First-principles data

CsRbCu2Se2 (space group P21/m) was studied in r2SCAN+rVV10, where its volume equals 33.5 Å³/atom. Within r2SCAN+rVV10, CsSb₂Br₇ (space group Fmm2) is found to have a volume of 36.2 Å³/atom. Within r2SCAN, SrSiH (space group R3̄m) is found to have a volume of 19.9 Å³/atom. Within r2SCAN+rVV10, CeMg2Si2-type BaPd₂As₂ is found to have a volume of 21.8 Å³/atom. Within r2SCAN+rVV10, ThGaBi (space group Cmcm) is found to have a volume of 27.1 Å³/atom. MgAl₃ZrN₅ (space group R3m) was studied in r2SCAN, where its volume equals 11.3 Å³/atom. Tb₂RuIn (space group Fm3̄m) was studied in r2SCAN, where its volume equals 22.9 Å³/atom. silicon(II) fluoride (space group Pnma) was studied in r2SCAN+rVV10, where its volume equals 14.1 Å³/atom. Within HSE06, Li3ClF6 (space group Cm) is found to have a volume of 11.4 Å³/atom. Within r2SCAN, KLiCd₂As₂ (space group P3̄m1) is found to have a volume of 24.2 Å³/atom. Na₃Al₃(BO₃)₄ (space group I4̄3d) was studied in r2SCAN, where its volume equals 14.1 Å³/atom. Within rev-vdW-DF2, BaAlSi (space group P6̄m2) is found to have a volume of 27.3 Å³/atom. Ra₂Ge (space group Fm3̄m) was studied in r2SCAN, where its volume equals 46.9 Å³/atom. Ca₂WO₅ (space group P2₁/c) was studied in r2SCAN, where its volume equals 12.4 Å³/atom. Within r2SCAN+rVV10, YSeS (space group Immm) is found to have a volume of 23.6 Å³/atom. Ga₄SnTeSe₃ (space group Pa3̄) was studied in r2SCAN+rVV10, where its volume equals 26.6 Å³/atom.